BiO₆PbScSr (No. 146) was studied in HSE06 (remark: doubtful: the cell and its end members may not have kept one structure), where its energy relative to the composition-weighted average of Sr₂ScBiO₆ and Pb₂ScBiO₆ in their R3̄ forms equals -3.323 meV atom⁻¹.